Simulation summary

Task: estimate the TM result for the (100) surface of CrRu2 in Pnma (7.7 Å film).
Answer: vacuum work function 4.46 eV

Q: What does HSE06 hybrid DFT give for Y substituting for La in LaRuPdSi2 in I-4m2 (1 in 9)?
A: The substitutional energy is -0.20 eV.

Task: estimate the r2SCAN+D3(BJ) result for the (11-20) face of hexagonal AsC2GeZr4 in P-6m2, no. 187 (8.4 Å thick layer).
Answer: near-Fermi-level density of states (DOS, window half-width ≈ 0.2 eV) 0.360 states/eV per atom

Task: estimate the HSE06 hybrid DFT result for Cr-site Fe (site 2 of 2) in monoclinic Cl3CrRb in C2/c, no. 15 (1/8 substitution) (remark: not the ground state).
Answer: substitutional energy 0.42 eV